First-principles data

Al(OH)F2·H2O (space group Cmc2_1, orthorhombic)
functional: r²SCAN+rVV10
net magnetic moment: 0.0 μB per atom

FeBe3 (space group R-3m, rhombohedral)
functional: DFT (r2SCAN)
energy above competing phases: 47 meV/atom
states at Fermi level: 0.19 per eV per atom

Mn5CrO8 (space group C2/m, monoclinic)
functional: r²SCAN+U
formation energy: -2.1 eV per atom

Al2TeO6 (space group P4_2/mnm, tetragonal)
functional: DFT (r2SCAN)
volume: 10 Å³ per atom

CsVO3 (space group Pbcm, orthorhombic)
functional: DFT (r2SCAN)
net magnetic moment: 0.0 μB per atom

CrVI3Cl (space group C2/c, monoclinic)
functional: r²SCAN+U+rVV10
formation energy: -0.8 eV per atom

MnWCl7 (space group P4_2/mmc, tetragonal)
functional: r²SCAN+rVV10
net magnetic moment: 0.0 μB per atom

NaAuS (space group Fddd)
functional: DFT (PBE)
calculated band gap: 2.0 eV